Crystal & Symmetry & Functional & Result \\
\hline
Ti3Ta2NbGeSi2 & Amm2, no. 38 & r²SCAN & volume 15.9 Å³/atom \\
BaRh3Zn2 & P6/mmm, no. 191 & HSE06 & bulk modulus 113 GPa \\